Computed values

Within r2SCAN, an In atom (with a share of the trapped electrons; neighbours O at 2.10, 2.24, 2.25 and 2.33 Å; nearest metal Zn at 2.58 Å; 2.61 Å from the defect) at interstitial H (charge -1; as a hydroxyl; nearest metals In at 2.5 Å, In at 2.6 Å, In at 2.6 Å, Ga at 2.7 Å and Zn at 3.0 Å) in a-InGaZnO (In:Ga:Zn = 5:1:3) (remark: not checked against measurements; a learned potential made the glass; it may ionize in a larger cell; metals trap two of the electrons, and in HSE06 such forms are almost never as stable as charge +1; without the cell's charged background, about 0.2 eV higher per unit of positive charge; with the core hole its sign may differ) is found to have an initial-state indium 1s core-electron binding energy minus its mean value in the film without defects of 0.30 eV and an In 1s BE shift (initial state only, same atom, defective minus pristine) of -0.03 eV.
Within r2SCAN, an In atom (bonded to 5 O; to 6 O without the defect; 2.92 Å from the defect) at interstitial H (charge -1; as H on metal; nearest metals Ga at 1.6 Å, Ga at 2.9 Å, In at 2.9 Å, In at 3.0 Å and Ga at 3.2 Å) in In-Ga-O in the amorphous phase (In:Ga at. ratio 3:1) (remark: not checked against measurements; a learned potential made the glass; usually not the lowest form at this charge; without the cell's charged background, about 0.2 eV higher per unit of positive charge; with the core hole its sign may differ) is found to have an initial-state indium 1s core-electron binding energy minus its mean value in the film without defects of -0.01 eV and an In 1s BE shift (initial state only, same atom, defective minus pristine) of 0.00 eV.
An In atom (bonded to 5 O; to 7 O without the defect; 2.50 Å from the defect) at an O vacancy (charge +2; the missing O was bonded to 2 In and 2 Zn; nearest metals Zn at 2.2 Å, In at 2.3 Å, In at 2.5 Å, Zn at 2.5 Å and In at 3.4 Å) in a-InGaZnO (In:Ga:Zn = 10:1:1) was studied in r2SCAN (remark: not checked against measurements; a learned potential made the glass; without the cell's charged background, about 0.2 eV higher per unit of positive charge; with the core hole its sign may differ), where its initial-state indium 1s core-electron binding energy minus its mean value in the film without defects equals 0.40 eV and its In 1s BE shift (initial state only, same atom, defective minus pristine) equals 0.31 eV.
Within r2SCAN, an In atom (bonded to 6 O; 3.69 Å from the defect) at an O vacancy with one H 3.1 Å away (charge -1; as H on metal; the missing O was bonded to 3 In; the metals nearest to the vacant site are In at 1.5 Å, In at 2.1 Å, In at 2.4 Å, Zn at 2.4 Å and In at 3.6 Å) in In-Zn-O in the amorphous phase (In:Zn at. ratio 2:1) (remark: not checked against measurements; a learned potential made the glass; it may ionize in a larger cell; metals trap two of the electrons, and in HSE06 such forms are almost never as stable as charge +1; includes a lasting rearrangement of the glass; without the cell's charged background, about 0.2 eV higher per unit of positive charge; with the core hole its sign may differ) is found to have an initial-state indium 1s core-electron binding energy minus its mean value in the film without defects of -0.11 eV and an In 1s BE shift (initial state only, same atom, defective minus pristine) of -0.08 eV.
An In atom (bonded to 5 O; to 6 O without the defect; 2.34 Å from the defect) at an O vacancy (charge 0; the missing O was bonded to 3 In and 1 Zn; nearest metals Zn at 1.9 Å, In at 1.9 Å, In at 2.1 Å, In at 2.3 Å and Ga at 3.3 Å) in a-InGaZnO (In:Ga:Zn = 2:1:3) was studied in r2SCAN (remark: not checked against measurements; a learned potential made the glass; with the core hole its sign may differ), where its initial-state indium 1s core-electron binding energy minus its mean value in the film without defects equals 0.54 eV and its In 1s BE shift (initial state only, same atom, defective minus pristine) equals 0.33 eV.
An In atom (bonded to 6 O; 3.88 Å from the defect) at an O vacancy (charge +2; the missing O was bonded to 1 In and 2 Ga; nearest metals Ga at 2.2 Å, Ga at 2.3 Å, In at 2.5 Å, Ga at 2.8 Å and Ga at 3.6 Å) in In-Ga-O in the amorphous phase (In:Ga at. ratio 1:1) was studied in r2SCAN (remark: not checked against measurements; a learned potential made the glass; without the cell's charged background, about 0.2 eV higher per unit of positive charge; with the core hole its sign may differ), where its initial-state indium 1s core-electron binding energy minus its mean value in the film without defects equals 0.34 eV and its In 1s BE shift (initial state only, same atom, defective minus pristine) equals 0.36 eV.
Within r2SCAN, an In atom (bonded to 6 O; 3.06 Å from the defect) at interstitial H (charge -1; as H on metal; nearest metals In at 1.8 Å, In at 2.1 Å, In at 2.8 Å, In at 3.1 Å and In at 3.2 Å) in amorphous In-Zn oxide (In:Zn = 5:1) (remark: not checked against measurements; a learned potential made the glass; usually not the lowest form at this charge; without the cell's charged background, about 0.2 eV higher per unit of positive charge; with the core hole its sign may differ) is found to have an initial-state indium 1s core-electron binding energy minus its mean value in the film without defects of -0.15 eV and an In 1s BE shift (initial state only, same atom, defective minus pristine) of -0.30 eV.
An In atom (bonded to 4 O; to 5 O without the defect; 2.17 Å from the defect) at an O vacancy (charge +2; the missing O was bonded to 1 In and 2 Zn; nearest metals Zn at 2.0 Å, Zn at 2.1 Å, In at 2.2 Å, Zn at 3.4 Å and Zn at 3.6 Å) in In-Zn-O in the amorphous phase (In:Zn at. ratio 1:1) was studied in r2SCAN (remark: not checked against measurements; a learned potential made the glass; without the cell's charged background, about 0.2 eV higher per unit of positive charge; with the core hole its sign may differ), where its initial-state indium 1s core-electron binding energy minus its mean value in the film without defects equals 0.59 eV and its In 1s BE shift (initial state only, same atom, defective minus pristine) equals 0.70 eV.
An In atom (bonded to 4 O; to 5 O without the defect; 2.72 Å from the defect) at an O vacancy (charge +2; the missing O was bonded to 4 In; nearest metals In at 2.2 Å, In at 2.5 Å, In at 2.6 Å, In at 2.7 Å and In at 3.1 Å) in a-InGaZnO (In:Ga:Zn = 3:1:1) was studied in r2SCAN (remark: not checked against measurements; a learned potential made the glass; without the cell's charged background, about 0.2 eV higher per unit of positive charge; with the core hole its sign may differ), where its initial-state indium 1s core-electron binding energy minus its mean value in the film without defects equals 0.02 eV and its In 1s BE shift (initial state only, same atom, defective minus pristine) equals 0.03 eV.
An In atom (bonded to 5 O and 1 H; to 5 O without the defect; 1.95 Å from the defect) at interstitial H (charge -1; as H on metal; nearest metals In at 1.9 Å, In at 2.0 Å, Zn at 2.3 Å, Zn at 2.8 Å and In at 3.2 Å) in amorphous In-Ga-Zn oxide (In:Ga:Zn = 3:1:2) was studied in r2SCAN (remark: not checked against measurements; a learned potential made the glass; usually not the lowest form at this charge; without the cell's charged background, about 0.2 eV higher per unit of positive charge; with the core hole its sign may differ), where its initial-state indium 1s core-electron binding energy minus its mean value in the film without defects equals -0.01 eV and its In 1s BE shift (initial state only, same atom, defective minus pristine) equals -0.41 eV.
An In atom (bonded to 5 O; 3.46 Å from the defect) at an O vacancy holding one H (charge +1; as H on metal; the missing O was bonded to 1 In, 1 Ga and 2 Zn; nearest metals In at 2.0 Å, Zn at 2.1 Å, Zn at 2.3 Å, Ga at 2.5 Å and In at 3.6 Å) in a-InGaZnO (In:Ga:Zn = 3:2:1) was studied in r2SCAN (remark: not checked against measurements; a learned potential made the glass; includes a lasting rearrangement of the glass; without the cell's charged background, about 0.2 eV higher per unit of positive charge; with the core hole its sign may differ), where its initial-state indium 1s core-electron binding energy minus its mean value in the film without defects equals -0.06 eV and its In 1s BE shift (initial state only, same atom, defective minus pristine) equals 0.05 eV.
Within r2SCAN, an In atom (bonded to 6 O; 2.85 Å from the defect) at interstitial H (charge -1; as H on metal; nearest metals Ga at 1.6 Å, In at 2.5 Å, In at 2.8 Å, In at 3.0 Å and Ga at 3.2 Å) in In-Ga-O in the amorphous phase (In:Ga at. ratio 2:1) (remark: not checked against measurements; a learned potential made the glass; usually not the lowest form at this charge; without the cell's charged background, about 0.2 eV higher per unit of positive charge; with the core hole its sign may differ) is found to have an initial-state indium 1s core-electron binding energy minus its mean value in the film without defects of -0.20 eV and an In 1s BE shift (initial state only, same atom, defective minus pristine) of -0.04 eV.
Within r2SCAN, an In atom (bonded to 5 O; to 6 O without the defect; 2.45 Å from the defect) at an O vacancy holding one H (charge -1; as H on metal; the missing O was bonded to 3 In and 1 Zn; nearest metals In at 2.1 Å, Zn at 2.3 Å, In at 2.4 Å, In at 2.4 Å and In at 3.1 Å) in amorphous In-Ga-Zn oxide (In:Ga:Zn = 1:3:6) (remark: not checked against measurements; a learned potential made the glass; it may ionize in a larger cell; metals trap two of the electrons, and in HSE06 such forms are almost never as stable as charge +1; without the cell's charged background, about 0.2 eV higher per unit of positive charge; with the core hole its sign may differ) is found to have an initial-state indium 1s core-electron binding energy minus its mean value in the film without defects of 0.01 eV and an In 1s BE shift (initial state only, same atom, defective minus pristine) of -0.01 eV.
An In atom (bonded to 4 O; to 6 O without the defect; 2.81 Å from the defect) at interstitial H (charge -1; as H on metal; nearest metals Zn at 1.7 Å, In at 2.0 Å, Zn at 2.7 Å, In at 2.8 Å and Zn at 2.9 Å) in In-Zn-O in the amorphous phase (In:Zn at. ratio 1:2) was studied in r2SCAN (remark: not checked against measurements; a learned potential made the glass; usually not the lowest form at this charge; includes a lasting rearrangement of the glass; without the cell's charged background, about 0.2 eV higher per unit of positive charge; with the core hole its sign may differ), where its initial-state indium 1s core-electron binding energy minus its mean value in the film without defects equals 0.38 eV and its In 1s BE shift (initial state only, same atom, defective minus pristine) equals 0.48 eV.
Within r2SCAN, an In atom (bonded to 6 O; 3.87 Å from the defect) (the lower in shift of 2 such) at an O vacancy with one H 5.5 Å away (charge +1; as H on metal; the missing O was bonded to 1 In and 2 Ga; the metals nearest to the vacant site are Ga at 1.8 Å, Ga at 2.1 Å, In at 2.3 Å, Ga at 2.8 Å and Ga at 3.3 Å) in a-InGaZnO (In:Ga:Zn = 2:3:1) (remark: not checked against measurements; a learned potential made the glass; without the cell's charged background, about 0.2 eV higher per unit of positive charge; with the core hole its sign may differ) is found to have an initial-state indium 1s core-electron binding energy minus its mean value in the film without defects of -0.15 eV and an In 1s BE shift (initial state only, same atom, defective minus pristine) of 0.37 eV.
Within r2SCAN, an In atom (bonded to 6 O; 3.57 Å from the defect) at an O vacancy holding one H (charge +1; as H on metal; the missing O was bonded to 2 Ga; nearest metals Ga at 1.8 Å, Ga at 2.0 Å, Ga at 2.7 Å, In at 3.3 Å and In at 3.6 Å) in In-Ga-O in the amorphous phase (In:Ga at. ratio 1:2) (remark: not checked against measurements; a learned potential made the glass; without the cell's charged background, about 0.2 eV higher per unit of positive charge; with the core hole its sign may differ) is found to have an initial-state indium 1s core-electron binding energy minus its mean value in the film without defects of -0.17 eV and an In 1s BE shift (initial state only, same atom, defective minus pristine) of 0.05 eV.